Simulation summary

HSE06 on r2SCAN geometries run on low-density a-InGaZnO4 (ρ = 5.24 g/cm³), O atom (bonded to 2 Ga and 1 Zn; 2.71 Å from the defect) at an O vacancy holding two H (charge +2; as one H on metal and a hydroxyl; the missing O was bonded to 2 Ga and 1 Zn; nearest metals Ga at 1.7 Å, Ga at 1.9 Å, In at 4.0 Å, Ga at 4.0 Å and Zn at 4.2 Å) (remark: such values missed their lab check; a learned potential made the glass) finished: ¹⁷O quadrupolar coupling constant C_Q = 4.76 MHz